Calculated properties

Q: What does r2SCAN+SOC give for rhombohedral intermetallic VNb4 (R-3m)?
A: The volume is 17 Å³ per atom.

Experimentally, Al2Cu (Al2Cu type, I4/mcm) has a band gap of 0 eV (a metal, no gap).
Task: estimate the HSE result for monoclinic intermetallic Al2Cu (C2/c).
Answer: calculated band gap 0.0 eV

Task: estimate the vdW-DF3-opt1 result for CdSbP (I212121).
Answer: density of states within about 0.2 eV of the Fermi level 0.016 states/eV per atom

Q: What does optB88-vdW give for rhombohedral intermetallic BaPt2In (R-3m)?
A: The energy of formation is -0.7 eV per atom.

Task: estimate the GGA-PBEsol result for tetragonal CsRb3N6I2 (P4).
Answer: static permittivity 7

Task: estimate the LDA result for monoclinic AsNS2F6 (C2/m) (at 0.5 GPa).
Answer: calculated smallest direct gap 2.407 eV

Task: estimate the HSE result for rhombohedral NaCO3 (R-3c).
Answer: calculated band gap 0.0 eV

Task: estimate the PET-OMAD-S (machine-learned potential) result for tetragonal intermetallic W2NbAl (P42/mmc).
Answer: shear modulus (Hill average) 103.6 GPa, Young's modulus (Hill average) 267.0 GPa, elastic constant C11 405.0 GPa, elastic constant C12 113.3 GPa, elastic constant C13 118.3 GPa and elastic constant C33 381.9 GPa